Calculated properties

amorphous In2O3, O atom (bonded to 3 In; 2.78 Å from the defect) at interstitial H (charge -1; as H on metal; nearest metals In at 1.8 Å, In at 2.0 Å, In at 3.1 Å, In at 3.4 Å and In at 3.4 Å); r2SCAN (remark: not checked against measurements; a learned potential made the glass; usually not the lowest form at this charge; includes a lasting rearrangement of the glass; without the cell's charged background, about 0.2 eV higher per unit of positive charge; with the core hole its sign may differ); initial-state O 1s binding energy relative to the average for oxygen in the defect-free film -0.09 eV; initial-state O 1s core-level binding energy shift relative to the same atom in the defect-free structure 0.21 eV
HCOOH(ad) → CHOH(ad) + O(ad) on Cp/Mo(110) (Cp precoverage 2.3 × 10¹⁴ cm⁻²), 1.75 nm² of surface per periodic cell; harmonic transition-state theory on optB88-vdW//rev-vdW-DF2 (remark: the same calculation in rev-vdW-DF2 missed its lab check on clean surfaces' barriers; the barrier may be too high, as the path starts above the reactants' lowest state; any barrier to entering the layer is left out); decadic logarithm of the reactive sticking coefficient at 300 °C in the absence of blocking by the layer 0.0
β-Si₃N₄(0001) surface with 6.0 NH₂ groups and 6.0 NH groups per nm², etch step (*N)SiF3 + MeOH(g) → *NH + SiF3(OCH3)(g) (MeOH breaking the last Si-N back bond; once the site has reacted with 2 HF; the site also has a dative bond), computational cell spanning 1.50 nm² in the surface plane; r2SCAN+rVV10 (remark: not checked against measurements; the reference surface relaxed to a lower form); reactant adsorption energy (negative if bound) -0.58 eV; E_rxn (non-interacting products minus non-interacting reactants) -0.24 eV; ΔE (separated reactants → adsorbed products) -1.06 eV; E_des of the gaseous product 0.82 eV
a-InGaZnO₄ (low density, 5.53 g/cc), O atom (bonded to 1 In and 2 Ga; 3.13 Å from the defect) at an O vacancy (charge 0; the missing O was bonded to 3 In and 1 Ga; nearest metals In at 1.5 Å, Ga at 1.8 Å, In at 2.6 Å, In at 2.7 Å and Ga at 3.2 Å); LAK on r2SCAN geometries (remark: such values missed their lab check; a learned potential made the glass; includes a lasting rearrangement of the glass); ¹⁷O C_Q 3.87 MHz
an O vacancy near the interface of SiO2 on Si0.75Ge0.25(001) strained to Si, 0.2 Å into the Si0.75Ge0.25 from interface 2, at a site bonded to 2 Si; HISS (remark: one site in one model; one charge is only metastable; a charge may be bound only by the small cell; the same calculation in HSE06 missed its lab check); E(+2/+1) − EV, with EV of Si₀.₇₅Ge₀.₂₅ -1.00 eV; E(+1/0) − EV, with EV of Si₀.₇₅Ge₀.₂₅ -0.84 eV
amorphous In-Ga-Zn-O (In:Ga:Zn = 1:3:2), Ga atom (bonded to 4 O at 1.85 to 1.97 Å), pristine, quenched model 4; HSE06 on r2SCAN geometries (remark: such values missed their lab check; a learned potential made the glass); gallium-71 quadrupolar coupling C_Q -20.7 MHz
c-silicon, (Pt_Si + Cᵢ) complex, charge +1, spin 1/2, about Cs symmetry, nucleus: Si with 1 C at 1.84 Å, 3 Si at 2.33 to 2.44 Å and 1 Pt at 2.68 Å, 1.84 Å from the atom with the most spin; r2SCAN on HSE06 geometries (remark: the isotropic part lacks core polarization); isotropic HFCC of ²⁹Si 23.5 MHz; axial component b of the ²⁹Si hyperfine tensor (A∥ = a + 2b) 0.62 MHz
amorphous TiO2, one H2 molecule, at one cell's bottleneck, in a ring of 5 Ti and 5 O atoms, centred 1.64 Å from the nearest atom of the undisturbed glass, closest contact H to O 1.85 Å, at the transition state; r2SCAN+rVV10 (remark: a learned potential made the glass; for the intact gas, which may also react with the glass; a lower path may be missing); ω_harm of the guest (highest mode, fixed host) 4180 cm⁻¹; harmonic vibrational frequency of the guest's 2nd highest mode with the glass atoms frozen 1050 cm⁻¹; ω_harm of the guest (3rd highest mode, fixed host) 940 cm⁻¹; guest harm. vib. freq. (4th highest, glass fixed) 870 cm⁻¹; guest harm. vib. freq. (5th highest, glass fixed) 600 cm⁻¹